Calculated properties

According to the study of doping limits (r2SCAN, against HSE06's band edges), As21 Cs8 Mg32 Sb3 (P4mm) has a n-type doping limit below the conduction-band bottom of -0.38 eV and a p-type doping limit above the valence-band top of -0.07 eV.
At the the study of doping limits (r2SCAN, against HSE06's band edges) level, orthorhombic Cu₃AsS₄ shows a n-type doping limit below the conduction-band bottom of 0.36 eV and a p-type doping limit above the valence-band top of -1.12 eV.
According to the study of doping limits (r2SCAN+rVV10, against HSE06's band edges), Ag2In2GeSe6 (Cc) has a n-type doping limit below the conduction-band bottom of -0.01 eV, a p-type doping limit above the valence-band top of 0.34 eV and a higher doping limit of 0.34 eV.
At the the study of doping limits (r2SCAN+rVV10, against HSE06's band edges) level, Be1 Cd3 Te4 (P4̄3m) shows a n-type doping limit below the conduction-band bottom of 0.39 eV and a p-type doping limit above the valence-band top of -0.40 eV.